DFT results

crystal	symmetry	theory	remark	mixing energy relative to Hf3Zr2S6Se4 and Hf3Ta2S6Se4 in the Cm structure [meV atom⁻¹]
Hf3ZrTaS6Se4	Cm	MACE-MPA-0 (machine-learned potential)	doubtful: it includes the strain energy of another functional's geometry	0.862